DFT results

| crystal | space group | system | theory | remark | result |
|---|---|---|---|---|---|
| VTa2Mo | P4/mmm | - | N12 | - | lowest optical phonon at the zone centre (negative if imaginary) 91.41 cm⁻¹ |
| BiMn<sub>4</sub>Rh<sub>4</sub>Sb<sub>3</sub> | No. 215 | - | DFT-r2SCAN | - | lowest optical phonon at the zone centre (negative if imaginary) 86.83 cm⁻¹ |
| L11 PtCu | R-3m | - | DFT-PBEsol | - | lowest optical phonon at the zone centre (negative if imaginary) 114.4 cm⁻¹ |
| FeInRh<sub>2</sub> | No. 225 | - | MACE-MPA-0 (machine-learned potential) | - | lowest optical phonon at the zone centre (negative if imaginary) 142.8 cm⁻¹ |
| MgMnCo2 | P4/mmm | -1.5% biaxial strain in the (001) plane | DFT-HSE06 | doubtful: it relaxed to a cell whose proportions differ from the given one's by over 8% | lowest optical phonon at the zone centre (negative if imaginary) 121.3 cm⁻¹ |
| hexagonal diamond Si | No. 194 | +1.5% shear strain between [1-100] and [0001] | SCC-DFTB (tight binding) | - | lowest optical phonon at the zone centre (negative if imaginary) 125.6 cm⁻¹ |
| Cl<sub>5</sub>Cs<sub>4</sub>Tl | No. 79 | +1.2% uniaxial strain along [100] | DFT-PBEsol | - | lowest optical phonon at the zone centre (negative if imaginary) 34.59 cm⁻¹; mean electronic relative permittivity 2.771; long-wavelength refractive index (mean over directions) 1.665 |
| Cu<sub>2</sub>InNi | No. 123 | - | DFT-HSE06 | - | lowest optical phonon at the zone centre (negative if imaginary) 117.3 cm⁻¹ |
| Cs<sub>2</sub>H<sub>5</sub>KOZr | No. 107 | - | DFT-HSE06 | - | lowest optical phonon at the zone centre (negative if imaginary) 54.13 cm⁻¹ |
| Br<sub>5</sub>ClInLi<sub>2</sub>Rb | No. 1 | - | DFT-r2SCAN | - | lowest optical phonon at the zone centre (negative if imaginary) 39.14 cm⁻¹; mean electronic relative permittivity 2.784; long-wavelength refractive index (mean over directions) 1.669 |
| Al<sub>3</sub>O<sub>6</sub>Y | No. 146 | +2.25% uniaxial strain along [0001] | r2SCAN+D3(BJ) | - | lowest optical phonon at the zone centre (negative if imaginary) 169.4 cm⁻¹; mean electronic relative permittivity 3.469; long-wavelength refractive index (mean over directions) 1.863; birefringence (extraordinary less ordinary index) -0.029 |
| CsLiGeF6 | P312 | +3% biaxial strain in the (0001) plane, other dimensions held | SevenNet-l3i5 (machine-learned potential) | - | lowest optical phonon at the zone centre (negative if imaginary) 46.02 cm⁻¹ |